Computed values

1. pristine (10$\bar{1}$0) face of GaN, ordered monolayer of the thiol C11H24OS (R-SH → RS* + H*, R = 11-hydroxyundecyl, H* on a surface anion), 2-molecule cell, 4.06 molecules/nm²: rev-vdW-DF2 (remark: this kind of calculation missed its lab check; such changes were mostly too negative) work function shift relative to the uncoated surface, from the vacuum potential step in the absence of band bending -0.99 eV
2. gaseous Se(OH)(OiPr), name: hydroxo(isopropoxo)selenium: binary-encounter-Bethe (BEB) theory on Hartree-Fock orbitals with an ωB97M-V threshold (remark: this method missed its lab check) peak electron-impact total ionization cross section (TICS) 14.6 Å²
3. pyridine adsorbed on a free monolayer of MoSe2, non-dissociative adsorption, θ = 0.66 nm⁻²: r2SCAN+rVV10 sum of the net atomic Bader charges over the adsorbate 0.01 e, VL shift upon adsorption -0.13 eV
4. amorphous multicomponent oxide with In, Ga and Zn cations in a mole ratio of 2:1:2, Zn atom (bonded to 4 O; 3.80 Å from the defect) at interstitial H (charge -1; as H on metal; nearest metals Zn at 1.6 Å, In at 1.9 Å, Ga at 3.4 Å, Zn at 3.5 Å and Zn at 3.5 Å): r2SCAN meta-GGA (remark: not checked against measurements; a learned potential made the glass; usually not the lowest form at this charge; without the cell's charged background, about 0.2 eV higher per unit of positive charge; with the core hole its sign may differ) Zn 1s XPS binding energy shift (initial-state approximation) referenced to the mean of all Zn sites in the defect-free film 0.16 eV, change in the atom's initial-state Zn 1s binding energy on introducing the defect -0.01 eV